SiOCH model surface of methylated a-SiO2 (2.8 Si-CH3/nm², 1.4 OH/nm²), reaction Ru(tmm)(CO)3 → Ru(tmm)(CO)2* + CO (Ru(tmm)(CO)3 = tricarbonyl(trimethylenemethane)ruthenium) at a full inhibitor layer of 1,3-dimethylimidazol-2-ylidene (bound by IMe + H* → C5H9N2*; 0.7 per nm²), slab cell with a surface area of 1.45 nm² by ωB97M-V//r²SCAN+rVV10 (remark: not checked against measurements; an unconfirmed saddle; one patch of a glass that a learned potential made; the slab may have a lower form) => energy of the transition state with respect to the separated reactants 1.07 eV, activation energy from the adsorbed state 1.66 eV, ΔETS, inhibited minus uninhibited surface, each at its best site -0.04 eV